Calculations on vanadium (V, which isn't a vacancy) on Zr's site in monoclinic ZrO2 (P21/c) (charge -1, spin 1, about C1 symmetry, nucleus: Zr with 7 O at 2.08 to 2.27 Å, 3.42 Å from the atom with the most spin) with DD-PBE0 on HSE06 geometries (remark: not checked against measurements) yield a ⁹¹Zr nuclear quadrupole coupling constant (NQCC) of -17.8 MHz.

With HSE06, we obtain for Ta at the Hf position (Ta_Hf) in HfZrO4 (Pc, No. 7) (polar orthorhombic phase, Hf and Zr in alternate (001) planes, charge -2, spin 1/2, about C1 symmetry, nucleus: Zr with 7 O at 2.04 to 2.25 Å, 3.4 Å from the atom with the most spin) (remark: not checked against measurements; this charge is never the stable one) a ⁹¹Zr nuclear quadrupole coupling constant (NQCC) of 25.1 MHz and a η_EFG of 0.86.